Calculations on Ti2TaB6 [P6/mmm] with r2SCAN yield a shear modulus of 258 GPa and a modulus of elasticity of 592 GPa.

Calculations on tetragonal Ir2Ta [I41/amd] with r2SCAN yield a shear modulus of 148 GPa and a modulus of elasticity of 385 GPa.

With r2SCAN, we obtain for Zr3Ta2Ga2Si [Cmcm] a shear modulus of 96 GPa and a modulus of elasticity of 239 GPa.

Calculations on triclinic TaCo7O12 [P1] with r2SCAN+U yield a shear modulus of 78 GPa and a modulus of elasticity of 207 GPa.